Computed values

Crystal, Space group, System, Theory, Calculated minimum direct energy gap [eV]
GeSi3, P-4m2, "(100)-plane biaxial strain: +2%, cell clamped out of plane", PBE, 0.619